Relaxed structures from a DFT study of these cases:
- a 2-atom Rh cluster on bare Si0.5Ge0.5(100), with buckled dimers (p(2×2))
- a single Rh adatom on bare Si0.5Ge0.5(100), with buckled dimers (p(2×2))
- a 3-atom Rh cluster on bare Si0.5Ge0.5(100), with buckled dimers (p(2×2))

They can include metastable forms and reference structures, such as a clean host or a free molecule. Learned potentials proposed many of the starting structures, and made any amorphous part.

A slab (Ge28H16Rh2Si28, net moment 1 μB), relaxed in r2SCAN+rVV10 with the first 32 atoms held:
74
Lattice="11.0667 0 0 0 11.0667 0 0 0 28" pbc="T T F"
H 3.598 0.842 2.015
H 9.121 0.841 2.006
H 4.704 1.916 2.021
H 10.257 1.954 2.036
H 0.807 3.582 2.037
H 6.372 3.599 2.017
H 1.93 4.685 2.029
H 7.483 4.721 2.046
H 9.133 6.326 2.044
H 3.584 6.371 2
H 4.724 7.488 2.036
H 10.237 7.505 2.044
H 0.831 9.102 2.049
H 6.342 9.119 2.042
H 1.928 10.234 2.017
H 7.467 10.225 2.018
Ge 2.767 0 2.959
Ge 8.3 0 2.959
Si 0 2.767 2.959
Ge 5.533 2.767 2.959
Ge 2.767 5.533 2.959
Si 8.3 5.533 2.959
Si 0 8.3 2.959
Si 5.533 8.3 2.959
Si 1.383 1.383 4.343
Ge 6.917 1.383 4.343
Si 4.15 4.15 4.343
Ge 9.683 4.15 4.343
Si 1.383 6.917 4.343
Si 6.917 6.917 4.343
Ge 4.15 9.683 4.343
Ge 9.683 9.683 4.343
Si 2.696 2.824 5.679
Si 0.064 5.492 5.68
Ge 5.532 5.541 5.711
Si 8.253 8.3 5.694
Si 5.54 11.051 5.72
Ge 0.027 0.04 5.786
Ge 8.351 2.718 5.784
Ge 2.754 8.287 5.763
Ge 9.656 6.839 6.943
Ge 4.194 1.508 6.964
Si 7.01 4.225 7.008
Si 1.332 4.116 7.146
Si 1.395 9.686 7.1
Si 9.71 1.35 7.246
Ge 4.153 6.893 7.226
Ge 6.825 9.609 7.174
Ge 5.644 2.889 8.337
Ge 10.945 8.315 8.316
Si 8.313 5.542 8.378
Si 0.002 2.747 8.601
Ge 2.671 5.506 8.613
Ge 8.237 11.014 8.609
Si 5.513 8.22 8.71
Si 3.38 0.443 8.888
Rh 1.794 9.932 9.397
Si 1.352 1.238 9.911
Ge 6.891 1.513 9.906
Ge 9.558 4.122 9.911
Si 7.055 6.856 9.876
Si 9.598 9.417 9.92
Rh 10.275 0.627 10.044
Ge 4.154 4.082 9.959
Ge 1.313 7.044 10
Si 3.981 9.378 10.149
Si 4.956 0.358 10.7
Si 6.276 4.806 10.66
Si 10.257 6.25 10.686
Ge 3.257 2.033 11.054
Si 0.399 10.29 11.412
Ge 8.642 7.83 11.546
Ge 7.874 3.16 11.559
Ge 2.26 8.591 11.768

A slab (Ge28H16Rh2Si28), relaxed in PBEsol with the first 32 atoms held:
74
Lattice="11.0667 0 0 0 11.0667 0 0 0 28" pbc="T T F"
H 3.598 0.842 2.015
H 9.121 0.841 2.006
H 4.704 1.916 2.021
H 10.257 1.954 2.036
H 0.807 3.582 2.037
H 6.372 3.599 2.017
H 1.93 4.685 2.029
H 7.483 4.721 2.046
H 9.133 6.326 2.044
H 3.584 6.371 2
H 4.724 7.488 2.036
H 10.237 7.505 2.044
H 0.831 9.102 2.049
H 6.342 9.119 2.042
H 1.928 10.234 2.017
H 7.467 10.225 2.018
Ge 2.767 0 2.959
Ge 8.3 0 2.959
Si 0 2.767 2.959
Ge 5.533 2.767 2.959
Ge 2.767 5.533 2.959
Si 8.3 5.533 2.959
Si 0 8.3 2.959
Si 5.533 8.3 2.959
Si 1.383 1.383 4.343
Ge 6.917 1.383 4.343
Si 4.15 4.15 4.343
Ge 9.683 4.15 4.343
Si 1.383 6.917 4.343
Si 6.917 6.917 4.343
Ge 4.15 9.683 4.343
Ge 9.683 9.683 4.343
Si 2.683 2.831 5.673
Si 0.075 5.468 5.669
Ge 5.54 5.536 5.723
Si 8.246 8.303 5.69
Si 5.534 11.055 5.702
Ge 0.033 0.053 5.779
Ge 8.349 2.717 5.818
Ge 2.75 8.296 5.772
Ge 4.176 1.501 6.943
Ge 9.64 6.8 6.903
Si 7 4.226 7.06
Si 1.456 9.759 7.117
Si 1.326 4.104 7.169
Ge 4.168 6.908 7.231
Ge 6.797 9.615 7.158
Si 9.743 1.352 7.265
Ge 10.901 8.383 8.169
Ge 5.564 2.913 8.371
Si 8.286 5.6 8.42
Ge 8.11 0.028 8.6
Si 11.001 2.841 8.646
Ge 2.63 5.569 8.606
Si 5.469 8.28 8.737
Si 3.318 0.368 8.818
Rh 1.69 9.928 9.478
Rh 10.402 0.598 9.584
Si 9.497 9.449 9.727
Si 1.402 1.307 9.925
Si 7.078 6.993 9.906
Ge 1.272 7.186 9.923
Ge 6.833 1.569 9.957
Ge 4.13 4.178 9.99
Ge 9.537 4.209 9.979
Si 3.872 9.315 10.224
Si 4.899 0.332 10.628
Si 6.307 4.896 10.634
Si 10.191 6.403 10.611
Ge 3.297 2.07 11.039
Si 0.117 10.333 11.426
Ge 7.833 3.23 11.593
Ge 8.679 8.031 11.588
Ge 2.049 8.678 11.853

A slab (Ge28H16Rh2Si28), relaxed in rev-vdW-DF2 with the first 32 atoms held:
74
Lattice="11.0667 0 0 0 11.0667 0 0 0 28" pbc="T T F"
H 3.598 0.842 2.015
H 9.121 0.841 2.006
H 4.704 1.916 2.021
H 10.257 1.954 2.036
H 0.807 3.582 2.037
H 6.372 3.599 2.017
H 1.93 4.685 2.029
H 7.483 4.721 2.046
H 9.133 6.326 2.044
H 3.584 6.371 2
H 4.724 7.488 2.036
H 10.237 7.505 2.044
H 0.831 9.102 2.049
H 6.342 9.119 2.042
H 1.928 10.234 2.017
H 7.467 10.225 2.018
Ge 2.767 0 2.959
Ge 8.3 0 2.959
Si 0 2.767 2.959
Ge 5.533 2.767 2.959
Ge 2.767 5.533 2.959
Si 8.3 5.533 2.959
Si 0 8.3 2.959
Si 5.533 8.3 2.959
Si 1.383 1.383 4.343
Ge 6.917 1.383 4.343
Si 4.15 4.15 4.343
Ge 9.683 4.15 4.343
Si 1.383 6.917 4.343
Si 6.917 6.917 4.343
Ge 4.15 9.683 4.343
Ge 9.683 9.683 4.343
Si 2.691 2.823 5.691
Si 0.076 5.475 5.682
Ge 5.541 5.535 5.735
Si 8.247 8.296 5.705
Si 5.531 11.057 5.727
Ge 0.046 0.043 5.821
Ge 8.352 2.716 5.838
Ge 2.743 8.299 5.8
Ge 9.647 6.802 6.944
Ge 4.181 1.504 7.005
Si 6.993 4.224 7.086
Si 1.332 4.108 7.181
Ge 6.796 9.608 7.19
Si 1.461 9.745 7.196
Si 9.739 1.349 7.306
Ge 4.17 6.903 7.267
Ge 10.904 8.362 8.27
Ge 5.59 2.916 8.444
Si 8.289 5.582 8.45
Ge 8.132 0.01 8.652
Si 11.016 2.841 8.67
Ge 2.639 5.548 8.662
Si 5.479 8.265 8.79
Si 3.36 0.355 8.907
Rh 1.727 9.924 9.575
Rh 10.43 0.605 9.72
Si 9.52 9.461 9.84
Si 1.44 1.347 9.96
Ge 6.873 1.563 10.042
Ge 9.553 4.21 10.026
Si 7.084 6.963 9.955
Ge 1.301 7.167 10.029
Ge 4.142 4.176 10.093
Si 3.917 9.284 10.329
Si 4.931 0.321 10.726
Si 10.224 6.39 10.742
Si 6.308 4.901 10.791
Ge 3.304 2.067 11.193
Si 0.19 10.427 11.576
Ge 7.893 3.21 11.727
Ge 8.645 8.018 11.688
Ge 2.101 8.668 11.984
